DFT results

orthorhombic AgRb3Cs2O2Te in Pmm2 was studied in DFT (r2SCAN), where its average bond length from Rb to its 2 closest atoms equals 2.883 angstrom.